formula & symmetry & case & method & remark & result \\
\hline
Ti$_{4}$N$_{5}$ & #87 & (110) facet, outermost layer a half layer of N, subsurface Ti and N & r2SCAN meta-GGA & - & tensile surface stress averaged over directions -0.5 N/m \\
Cr$_{6}$C$_{2}$N & #162 & (10$\bar{1}$1) facet, outermost layer Cr, subsurface Cr and C & r2SCAN meta-GGA & - & moment within spheres of topmost atoms (Cr) 2.83 μB \\
Zr$_{4}$NbC$_{5}$ & #139 & (101) facet, outermost layer C, subsurface Nb and, on the other side, outermost layer Zr, subsurface C, Zr, C, Zr, C and Zr & r2SCAN meta-GGA & - & mean surface energy 3.54 J/m²; mean tensile surface stress averaged over directions 0.3 N/m \\
V$_{3}$Sn & #223 & neutral Sn monovacancy (v$_{\mathrm{Sn}}$), Sn-rich chemical potentials & r2SCAN meta-GGA & ends as V on Sn's site beside a vacancy of V & formation energy 3.56 eV \\
MgPdAgGa & #216 & (100) facet, outermost layer PdAg, subsurface MgGa & r2SCAN meta-GGA & - & work function 4.40 eV \\
Ag$_{2}$HgSiSe$_{2}$S$_{2}$ & #42 & Se monovacancy (V$_{\mathrm{Se}}$) & HSE06 hybrid DFT & further charges may be stable & transition level above valence band (+2/0) 0.43 eV; transition level below conduction band (+2/0) 0.63 eV \\
Ca$_{2}$LuRuO$_{6}$ & #14 & (010) facet, outermost layer O, subsurface O and Ca & r2SCAN meta-GGA & - & calculated gap at face 0.88 eV \\
changchengite (BiIrS) & - & (210) facet, outermost layer Ir, subsurface Bi$_{2}$S$_{2}$ & r2SCAN meta-GGA & - & filled surface states above valence top 0.11 eV; empty surface states below conduction bottom 0.27 eV; tensile surface stress averaged over directions 0.5 N/m \\
alpha-Bi$_{2}$Mo$_{3}$O$_{12}$ & - & Sn atom occupying a Bi lattice site (Sn$_{\mathrm{Bi}}$), 4e site at (0.09, 0.13, 0.42), most favorable growth conditions for the defect & r2SCAN with HSE06 band edges & - & formation energy with Fermi level in mid gap 1.47 eV \\
L12 Ti$_{3}$Al & - & (111) facet, outermost layer Ti$_{3}$Al, subsurface Ti$_{3}$Al & r2SCAN meta-GGA & - & surface energy 2.01 J/m2 \\
Li$_{2}$PoBr$_{6}$ & #162 & - & r2SCAN+rVV10 & - & nearest neighbours (Li–Br) 2.73 Å; nearest neighbours (Po–Br) 2.78 Å \\
La$_{3}$C$_{3}$Cl$_{2}$ & #14 & (100) facet, outermost layer Cl, subsurface Cl and La & r2SCAN meta-GGA & - & tensile surface stress averaged over directions 0.0 N/m \\
K$_{3}$HSe$_{2}$O$_{8}$ & #15 & (001) facet, outermost layer a half layer of K, subsurface K and 2 O, from the bulk band edges & HSE06 hybrid DFT & - & electron affinity 0.98 eV \\
Ag$_{6}$W$_{3}$O$_{8}$(TeO$_{3}$)$_{4}$ & #15 & native W interstitial (W$_{\mathrm{i}}$) & r2SCAN with HSE06 band edges & - & unpaired electrons (charge +6) 0.00; unpaired electrons (charge +2) 0.00; unpaired electrons (charge +1) 1; unpaired electrons (charge 0) 0.00 \\
TaWS$_{4}$ & #35 & - & r2SCAN+rVV10 & - & layer thickness between outermost nuclei 3.12 Å; layer spacing in the crystal 6.19 Å; shortest contact between layers 3.47 Å \\
ordered Hg$_{0.25}$Cd$_{0.75}$Te & #115 & interstitial H atom (H$_{\mathrm{i}}$), Δμ at the growth limit of lowest defect ΔH$_{f}$ & r2SCAN+rVV10 with HSE06 band edges & further charges may be stable & formation energy with Fermi level in mid gap 1.50 eV \\